Computed values

[LDA] trigonal In2GaSb2As [P3m1, no. 156]: formation energy = -0.12 eV atom⁻¹
[GFN1-xTB (tight binding)] rhombohedral Ti2NbVN4 [R3m, no. 160], ε_biax = -1.5% in the (10-10) plane: mean atomic volume = 8.1 A^3/atom
[LDA] trigonal ordered W0.5Mo0.5S0.5Te1.5 [P3m1, no. 156] (remark: doubtful: it includes the strain energy of another functional's geometry): formation energy = -0.34 eV atom⁻¹
[PBEsol] δ-TiH2, +2.4% uniaxial strain parallel to [111]: electronic DOS in a window of about ±0.2 eV centered on the Fermi energy = 0.498 states/eV per atom, average vF = 1.949 10⁵ m/s, energy relative to the unstrained structure = -0.690 meV per atom, stress along the uniaxial loading direction (positive for tension) = 0.046 GPa
[PBE] tetragonal TaTiN [P4/nmm, no. 129], ε_biax = +1% in the (100) plane: computed energy gap = 0.00 eV
[PBE+D3(BJ)] trigonal ordered In0.25Ga0.75S [P3m1, no. 156]: formation energy = -0.68 eV atom⁻¹
[HSE06@PBE] monoclinic TaNbO5 [P2_1/m, no. 11]: computed minimum vertical band gap = 4.646 eV
[LDA] orthorhombic FeNiB2 [Amm2, no. 38], [010] axis strained by +2.4%, remaining dimensions unchanged: mean distance to the closest neighbouring atom = 1.942 Å, shortest B nearest-neighbour distance = 1.822 Å, largest B–ligand distance in the first coordination shell = 2.133 Å
[PBE] orthorhombic ordered Cs0.5Li0.5TaO3 [Amm2, no. 38]: mean atomic volume = 13.7 A^3/atom
[RPBE] rutile NiF2 (remark: not the ground state): largest atomic spin magnetic moment = 1.732 Bohr magnetons; vs experiment: ordered moment 2 μB (rutile, for Ni)
[r2SCAN+rVV10] trigonal ordered Ti0.5Hf0.5C [P3m1, no. 156]: formation energy = -0.79 eV atom⁻¹
[MACE-MPA-0 (machine-learned potential)] tetragonal Ba2LaAg3O6 [P4/mmm, no. 123]: mean atomic volume = 18.4 A^3/atom